DFT results

Ge(001)-(2×1), bare except at the reaction site, reaction PH2* → PH* + H* (decomposition of an adsorbed fragment; the group's H moves to a surface Ge atom that is bonded to its site, and its P atom bonds to a surface Ge atom that is bonded to its site) at neighbouring atoms of two dimers in one row (Ge-PH2 and Ge-H), 2.56 nm² cell / r2SCAN+rVV10 (remark: this method missed its lab check on barriers) / activation energy E_a: 0.83 eV / reverse barrier: 0.90 eV
amorphous In-Ga-Zn oxide (In:Ga:Zn = 1:3:6), Zn atom (bonded to 4 O at 1.92 to 2.03 Å), defect-free, quenched sample 2 / HSE06 on r2SCAN geometries (remark: such values missed their lab check; a learned potential made the glass) / ⁶⁷Zn NQCC (C_Q): -17.2 MHz
the gas-phase reaction WCl4(OH)2 → WCl3(OH)2 + Cl / r2SCAN-D4//PBE0-D3(BJ) / bond dissociation enthalpy at 298 K: 256.7 kJ mol⁻¹
hydroxylated monoclinic ZrO2(-111), with 4.5 bridging OH per nm², after adsorbing 3.0 HF per nm², removal of one surface atom as H2O(g), 1.33 nm² cell / rev-vdW-DF2//r2SCAN+rVV10 (remark: not checked against measurements; a rebuilt layer, which a real surface needn't reach; an upper bound) / energy of removal at the most favourable site found, using surface ligands where any are needed: 1.09 eV
amorphous InGaZnO4 (a-InGaZnO4), Zn atom (bonded to 5 O; 3.90 Å from the defect) at an O vacancy (charge 0; the missing O was bonded to 1 In, 1 Ga and 1 Zn; nearest metals Zn at 1.6 Å, Ga at 1.9 Å, In at 1.9 Å, Ga at 2.6 Å and Ga at 3.0 Å) / r2SCAN (remark: such values missed their lab check; a learned potential made the glass) / ⁶⁷Zn NQCC (C_Q): -32.6 MHz / η (EFG): 0.51
Ta_4 on the (101) face of α-cristobalite SiO2, single silanol number 4.9 OH/nm², lowest form found, unreacted with the surface / HSE06+D3(BJ)//r2SCAN+rVV10 (remark: the same calculation in r2SCAN+rVV10 missed its lab check; rests on an intact structure that is metastable against reacting with the surface) / E_b/n relative to isolated adatoms (positive = attractive): 3.23 eV / per-atom atomization energy of the supported cluster, to free atoms and the bare surface: 4.38 eV / fragmentation energy into adsorbed clusters of 2 and 2 atoms: 5.73 eV
amorphous Si2N2O substrate exposing 1.7 NH2, 3.4 OH and 3.4 NH sites per square nanometer, reaction O-H* + Si2H6 → O-SiH3* + SiH4, 1.18 nm² cell / optB88-vdW//r2SCAN+rVV10 (remark: not checked against measurements; its edge-sharing tetrahedra may be unusually reactive; one patch of a glass that a learned potential made; the slab has a lower form) / reaction energy to the adsorbed products, relative to the separated reactants: -1.39 eV / net reaction energy with reactants and products at infinite separation: -1.09 eV / energy required to desorb the gaseous product: 0.30 eV
Ge–O bond cleavage in GeH2(SiH3)-OH (a cluster model of SiGe) by HF together with H3O⁺ in aqueous solution, 3 further explicit waters, etchant at 1 mol/L, its parts already together, associative path / PBE0-D3(BJ)/SMD//B3LYP-D4 (remark: this method missed its lab check; the change with temperature is unreliable; rough, as its top isn't a saddle) / lg(k/s⁻¹) per bond from Eyring theory at 80 °C and c(preassociated etchant) = 1 mol/L: 7.2
Mo2C (Pbcn, orthorhombic), Co dissolved, rich limits set by the pure elements or spontaneous vacancies, ignoring other compounds / r2SCAN (remark: not checked against measurements; this route is in doubt) / activation energy for interstitial diffusion at equilibrium under Mo-rich conditions, referenced to the most stable site: 3.28 eV / activation energy for interstitial diffusion at equilibrium under C-rich conditions, referenced to the most stable site: 3.53 eV
gaseous Ir(allyl)(CO), name: (allyl)(carbonyl)iridium / ωB97X-D3(BJ) / ZPE: 2.171 eV
w-ZnO:Mg with Mg at 33.3% of cation sites, (0001) film at -3% biaxial strain, one quasi-random Zn32Mg16O48 cell / r2SCAN+rVV10 / effective coordination number of Zn: 4.0 / mean bond length at Zn sites: 1.952 Å / effective coordination number of Mg: 4.0 / mean bond length at Mg sites: 1.939 Å / effective coordination number of O: 4.0 / mean bond length at O sites: 1.948 Å
an adlayer of CN on Ru(10-11), 0.93 nm² cell / rev-vdW-DF2 / mean formation energy per adsorbate at 9.7 per nm², referenced to CH4(g), NH3(g) and H2(g): 2.06 eV / mean formation energy per adsorbate at 10.8 per nm², referenced to CH4(g), NH3(g) and H2(g): 2.27 eV
Ba-doped monoclinic Hf0.5Zr0.5O2 (P21/c) with Ba on 3.12% of cation sites and charge-compensating vacancies on 1.56% of O sites, clamped to the polar phase's (111) plane at -1% biaxial strain, in its own lowest orientation, one quasi-random Zr16Hf15BaO63 cell / r2SCAN+rVV10 (remark: not checked against measurements; the monoclinic phase is strongly distorted) / average clamped static dielectric constant: 28.0 / strain-clamped static permittivity along the film normal, long axis at ~55° and twofold axis at ~55° to the normal, normal within its acute angle: 28.1 / average ion-clamped dielectric constant ε_∞: 4.71 / smallest eigenvalue of the static ε_r tensor at zero strain change: 18.7 / intermediate principal static dielectric constant at constant strain: 24.8 / largest principal low-frequency dielectric constant, clamped (fixed strain): 40.6
gaseous AlMe3(C2H4), name: (ethylene)trimethylaluminium / binary-encounter-Bethe (BEB) theory on Hartree-Fock orbitals with an ωB97M-V threshold (remark: not checked against measurements) / electron-impact ionization rate constant (Maxwellian EEDF, T_e = 2 eV): 5.3e-16 m³/s / electron-impact ionization rate constant (Maxwellian EEDF, T_e = 3 eV): 4e-15 m³/s / electron-impact ionization rate constant (Maxwellian EEDF, T_e = 5 eV): 2.5e-14 m³/s / electron-impact ionization rate constant (Maxwellian EEDF, T_e = 10 eV): 1.3e-13 m³/s
the asymmetric 51.7° grain boundary (6 -8 5)/(2 0 -1) (Σ25) in fluorite NiSi2 / r2SCAN / circumradius of the largest empty Delaunay sphere through the nuclei: 2.40 Å
otherwise clean 1 ML Ge/Si(001)-(2×1), reaction PHC(CH3)3* → PC(CH3)3* + H* (decomposition of an adsorbed fragment; the group's H moves to a surface Ge atom that is three or more bonds from its site, and its P atom bonds to a surface Ge atom that is two bonds from its site) at the two atoms of one dimer (Ge-PHC(CH3)3 and Ge-H), 2.36 nm² cell / transition-state theory on HSE06-D3(BJ)//r2SCAN+rVV10 (remark: r2SCAN+rVV10 missed its lab check on barriers) / log10 of the rate constant in s⁻¹ at 400 °C: 2.4 / log10 of the rate constant in s⁻¹ at 600 °C: 4.8 / log10 of the rate constant in s⁻¹ at 800 °C: 6.3 / log10 of the rate constant in s⁻¹ at 1000 °C: 7.3
conversion of adsorbed MoO(NH3)Cl3 to adsorbed MoO(HCl)(NH2)Cl2 on Mo/N-terminated β-Mo2N(001) / harmonic transition-state theory on r2SCAN+rVV10//rev-vdW-DF2 (remark: the same calculation in rev-vdW-DF2 missed its lab check on barriers) / log10 k_f(200 °C) in s⁻¹: -1.4 / log10 k_f(300 °C) in s⁻¹: 0.9 / log10 k_f(400 °C) in s⁻¹: 2.6 / decadic logarithm of the backward rate coefficient in s⁻¹ at 300 °C: 9.9
amorphous In-Ga-Zn-O (In:Ga:Zn = 4:1:1), In atom (neighbours O at 2.11, 2.13, 2.15, 2.18 and 2.19 Å; nearest metal In at 3.01 Å; 2.7 Å from the defect) at an O vacancy (charge +1; the missing O was bonded to 3 In; nearest metals In at 1.8 Å, In at 2.3 Å, In at 2.7 Å, In at 3.8 Å and In at 3.9 Å) / LAK on r2SCAN geometries (remark: a learned potential made the glass; it may ionize in a larger cell; this form is never the stable one in HSE06) / s-channel spin population in the atom's projector augmented-wave sphere: 0.006 electrons / p-projected spin density integrated over the atomic PAW sphere: 0.004 electrons / d-orbital spin population in the atom's PAW sphere: 0.003 electrons
amorphous Al2O3 with 7.2 OH per 100 Å² of surface, reaction O-[C3H9Si]* + Mo(NMe2)4 → O-Mo(NMe2)3* + [C3H9Si]NMe2 (Mo(NMe2)4 = tetrakis(dimethylamido)molybdenum) at a full inhibitor layer of (dimethylamino)trimethylsilane (bound by SiMe3(NMe2) + H* → SiC3H9* + C2H7N; 2.7 per nm²), less one molecule per cell,, 1.11 nm² cell / HSE06-D3(BJ)//r2SCAN+rVV10 (remark: not checked against measurements; an unconfirmed saddle; one patch of a glass that a learned potential made; the slab has a lower form) / apparent activation energy relative to the separated reactants: 1.44 eV / activation barrier from the adsorbed state: 2.45 eV
dissociative electron capture by gaseous SbOBr to give SbBr + O⁻ / B2GP-PLYP-D3(BJ)//ωB97X-D3(BJ) (remark: not checked against measurements) / reaction threshold energy from thermochemistry at 0 K: 3.10 eV
chlorine-passivated Si(100)-2×1 surface with one chlorine atom on each dimer atom, etch step (*Si)2(*SiCl)SnCl + Cl2(g) → (*Si)(*SiCl)SnCl2 + *SiCl (Cl2 breaking the Sn-Si back bond; Sn in place of the reacting Si atom), 1.18 nm² cell / RPBE//r2SCAN+rVV10 (remark: r2SCAN+rVV10 missed its lab check on barriers; a higher saddle may lie on the way; a lower path may exist) / activation energy from the adsorbed state: 1.12 eV / E_TS (relative to separated reactants): 1.21 eV / reverse barrier: 1.50 eV / overall E_a (max. rise from any state to a later state): 1.24 eV
gaseous CF2Cl2⁺, doublet, cation of: dichlorodifluoromethane / ωB97X-D3(BJ) / ZPE: 0.359 eV / lowest harmonic vibrational frequency: 279 cm-1 / highest harmonic frequency: 1377 cm-1
TiSi2 (Fddd, orthorhombic), free-standing (001) slab, 0.21 nm thick,, with a the shortest axis and c the longest, 1 atomic layer / PBEsol on rescaled r2SCAN geometries (remark: this method missed its lab check on elements' work functions) / electron work function: 4.11 eV
gaseous OCH3, name: methoxy radical / PBE0-D3(BJ)//ωB97X-D3(BJ) (remark: not checked against measurements) / vertical ionization energy: 10.69 eV / first adiabatic ionization energy (cation relaxes to a rearranged structure): 7.37 eV / vertical electron affinity EA_v: 1.17 eV / VDE of the anion: 1.49 eV
aqueous Ge-Si scission with OH⁻ as the etching species (GeH(OH)2-SiH3 cluster for SiGe), 3 further explicit waters, etchant at 1 mol/L, associative path / DLPNO-CCSD(T)/CBS//B3LYP-D4 plus ωB97M-V/SMD solvation (remark: this method missed its lab check) / complexation free energy at 25 °C (reactant complex minus separated reactants): 14.7 kJ mol⁻¹ / Gibbs free energy of the first transition state (Ge-O bond formation and H transfer) relative to the separated reactants at 25 °C: 37.6 kJ mol⁻¹ / relative Gibbs energy of intermediate 1 (adduct, 25 °C, separated reactants = 0): 33.5 kJ mol⁻¹ / Gibbs free energy change ΔG on going from the separated reactants to the second TS (Ge–Si scission) at 25 °C: 87.8 kJ mol⁻¹ / G_rel of intermediate 2 after bond scission and attachment of a new group to the center (25 °C, reference: separated reactants): 74.0 kJ mol⁻¹ / relative Gibbs energy of the third transition state (hydrogen transfer, 25 °C, separated reactants = 0): 84.7 kJ mol⁻¹
gas-phase abstraction Pt(MeCp)(CH3)3 + H → Pt(cyclo[C(CH2)CHCHCHCH])(CH3)3 + H2 / r2SCAN-D4//ωB97X-D3(BJ) (remark: the same calculation in ωB97M-V missed its lab check on transition metals' reaction enthalpies) / enthalpy change of the reaction at 298 K: -68.0 kJ mol⁻¹
gallium-doped ZrO2 in the polar Pca2_1 phase, Ga on 6.25% of cation sites with compensating V_O on 1.56% of O sites, stress-free, one quasi-random Zr30Ga2O63 cell / LDA (remark: not checked against measurements) / average ion-clamped dielectric constant ε_∞: 5.42
BN (F-43m, cubic), thallium on a boron site at a coherent twin boundary (CTB) on (111), a rotation twin, charge 0 / r2SCAN / thallium Bader net charge at the nearest site to the fault plane: 1.35 e / nearest-neighbor distance of Tl on the site nearest the fault plane: 1.95 Å / Bader charge on Tl in the bulk-like region far from the fault: 1.35 e / Tl nearest-neighbour distance far from the fault plane: 1.956 Å / V_rel (far from the fault): 18.1 Å3
gas-phase reaction Al(CH3O)I2 → AlHI2 + HCHO / transition-state theory on r2SCAN-D4//PBE0-D3(BJ) with Lindemann falloff (remark: the same calculation in ωB97M-V missed its lab check on main-group rates; the saddle lies below the separated products) / log10 of the pressure-dependent rate constant in s⁻¹ at 300 °C and 100 Pa of N2: -3.7
the gas-phase ion-pair formation e⁻ + TaCl4(NEtMe) → TaCl4⁻ + NEtMe⁺ (rearranged) + e⁻ / ωB97M-V//ωB97X-D3(BJ) (remark: not checked against measurements; a ground state's spin is unsure) / reaction threshold energy from thermochemistry at 0 K: 6.43 eV
reaction TaF5* + AlH2* → TaF4* + AlH2F* on the Al-terminated Al3Ta(110) surface / rev-vdW-DF2 / Ta-F bond length in the transition state (breaking bond): 2.62 Å / d_TS(F-Al), forming bond: 2.70 Å / imaginary frequency of the transition state (magnitude, rigid slab): 141 cm-1 / net Bader charge on the adsorbate in the activated complex: -2.56 e / change in forward activation energy on including zero-point energy: -0.01 eV
gaseous La(OH)3, name: trihydroxolanthanum / CCSD(T)//ωB97X-D3(BJ) (remark: not checked against measurements) / vertical ionization energy: 10.41 eV / AIE: 9.34 eV / vertical electron affinity EA_v: 0.21 eV / adiabatic electron affinity: 0.34 eV / VDE of the anion: 0.48 eV